First-principles data

MoW₂Si (space group Ama2, no. 40) was studied in PET-MAD-S 1.6 (machine-learned potential), where its shear modulus (Hill average) equals 142.9 GPa, its Young's modulus (Hill average) equals 359.1 GPa, its Poisson's ratio (Hill average) equals 0.256, its longitudinal speed of sound in a polycrystal equals 5.619 km/s, its transverse speed of sound in a polycrystal equals 3.216 km/s and its elastic Debye temperature equals 433.5 K.
Cd2HgBe2Te5 (space group R3m) was studied in SevenNet-0+D3(BJ) (machine-learned potential), where its shear modulus (Hill average) equals 9.86 GPa, its Young's modulus (Hill average) equals 27.61 GPa, its elastic constant C11 equals 57.08 GPa, its elastic constant C12 equals 38.71 GPa, its elastic constant C13 equals 34.31 GPa and its elastic constant C33 equals 93.55 GPa.
ordered MgS₀.₅Te₀.₅ (space group I4̄2d, no. 122) was studied in DFT (PBEsol), where its shear modulus (Hill average) equals 14.45 GPa, its Young's modulus (Hill average) equals 39.27 GPa, its elastic constant C11 equals 57.26 GPa, its elastic constant C12 equals 40.79 GPa and its elastic constant C13 equals 41.03 GPa.
Within MACE-MPA-0 (machine-learned potential), caesium nitrate (space group R3m, no. 160) is found to have a shear modulus (Hill average) of 4.33 GPa, a Young's modulus (Hill average) of 11.85 GPa, an elastic constant C11 of 24.94 GPa, an elastic constant C12 of 12.65 GPa, an elastic constant C13 of 12.64 GPa and an elastic constant C33 of 15.63 GPa.
Ag₂AuPd₅ (space group P2/m, no. 10) was studied in PET-OMat-S (machine-learned potential), where its shear modulus (Hill average) equals 45.03 GPa, its Young's modulus (Hill average) equals 122.1 GPa, its Poisson's ratio (Hill average) equals 0.356, its longitudinal speed of sound in a polycrystal equals 4.072 km/s, its transverse speed of sound in a polycrystal equals 1.926 km/s and its elastic Debye temperature equals 255.2 K.
Sn₄MgSe₅ (space group C2/m, no. 12) was studied in SevenNet-l3i5 (machine-learned potential), where its shear modulus (Hill average) equals 21.73 GPa, its Young's modulus (Hill average) equals 56.43 GPa, its Poisson's ratio (Hill average) equals 0.298, its longitudinal speed of sound in a polycrystal equals 3.685 km/s, its transverse speed of sound in a polycrystal equals 1.976 km/s and its elastic Debye temperature equals 219.9 K.
Within MACE-MPA-0 (machine-learned potential), Rh₄Ru₂Sc₃Zr₃ (space group I4/mmm, no. 139) is found to have a shear modulus (Hill average) of 59.14 GPa, a Young's modulus (Hill average) of 157.2 GPa, an elastic constant C11 of 234.9 GPa, an elastic constant C12 of 117.9 GPa, an elastic constant C13 of 109.6 GPa and an elastic constant C33 of 234.7 GPa.
NiAu₅ (space group P4/mmm, no. 123) was studied in PET-OMat-S (machine-learned potential), where its shear modulus (Hill average) equals 17.45 GPa, its Young's modulus (Hill average) equals 50.29 GPa, its elastic constant C11 equals 154.7 GPa, its elastic constant C12 equals 134.4 GPa, its elastic constant C13 equals 136.7 GPa and its elastic constant C33 equals 153.3 GPa.